formula & symmetry & case & theory & remark & result \\
\hline
(1 1 1)-oriented cubic Mg$_{2}$Sc$_{6}$N surface & Fm$\bar{3}$m & 5.2 Å thick film & HSE06 & - & electron work function 3.77 eV \\
trigonal Hf$_{3}$NbS$_{8}$ & P$\bar{3}$m1 & As$_\text{S}$ center (site 3 of 4), substitution level 1/24 & rVV10 & - & ΔE$_{sub}$ 2.97 eV \\
In2Sn5 & Immm & (010) surface, 11.2 Å film & HSE06 & doubtful: it includes the strain energy of another functional's geometry & surface energy per unit area 0.34 J/m² \\
monoclinic Zr$_{2}$Ti$_{3}$RuN$_{6}$ & C2/m & - & r2SCAN & - & E$_{f}$ -1.49 eV atom⁻¹ \\